{"formula": "rhombohedral Sc2Se2Te", "sg": "#160", "case": "2D sheet, 1 monolayer", "xc": "rev-vdW-DF2", "remark": "doubtful", "electron affinity [eV]": 5.13}
{"formula": "trigonal Ge2SbScSe5", "sg": "#156", "case": "2D sheet, 1 monolayer", "xc": "r2SCAN", "remark": "doubtful", "electron affinity [eV]": 5.52}
{"formula": "Zn2CdHg3Te6", "sg": "Cm", "case": "(010) surface, 13.4 Å film", "xc": "r2SCAN", "electron affinity [eV]": 4.08}
{"formula": "wurtzite ClCu (11-20)", "sg": "#186", "case": "film thickness 9.3 Å", "xc": "rSCAN", "electron affinity [eV]": 3.76}